Calculated properties

Li4BiS2Br3 (P3m1) | DFT-HSE06 | computed band gap 2.2 eV
thallium radium oxide Tl$_{2}$Ra$_{2}$O$_{5}$ (Ima2) | DFT-r2SCAN | energy of formation -1.7 eV/atom
AgI$_{4}$Br$_{5}$ (C2) | r2SCAN+rVV10 | density 4.98 g/cm³ | energy above competing phases 6 meV/atom
manganese niobium fluoride MnNbF$_{6}$ (Fm$\bar{3}$m) | DFT-PBE | energy of formation -2.7 eV/atom
Rh$_{2}$Ga intermetallic (Cmmm) | DFT-PBE | density 10.71 g/cm³ | cohesive energy 5.04 eV/atom | states at Fermi level 0.92 per eV per atom
radium thorium oxide Ra$_{2}$ThO$_{4}$ (Pbam) | DFT-HSE06 | computed least direct gap 4.33 eV | density 8.73 g/cm³
magnesium rhodium selenide MgRh$_{2}$Se$_{4}$ (Fd$\bar{3}$m) | DFT-r2SCAN | shear modulus 32 GPa | Young's modulus 85 GPa
strontium scandium oxide Sr$_{2}$ScO$_{4}$ (I4/mmm) | DFT-PBE | largest atomic moment 0.29 μB | magnetisation 0.11 T | size of the spin polarisation at Fermi level 99 % | lead of parallel spins over the best other order 11 meV per magnetic atom
LiAgO2 (C2/m) | DFT-r2SCAN | mass that the first step gives off as O2 3.6 %
LiW2CN2 (P63/mmc) | DFT-PBE | energy of formation -0.4 eV/atom
dysprosium gold silicide DyAuSi (P$\bar{6}$m2) | DFT-r2SCAN | density 10.43 g/cm³ | energy above competing phases 10 meV/atom | states at Fermi level 0.49 per eV per atom
dizirconium silicide (I4/mcm) | DFT-r2SCAN | resistivity at 300 K of a square wire 8 nm wide in r2SCAN 20.0 μΩ cm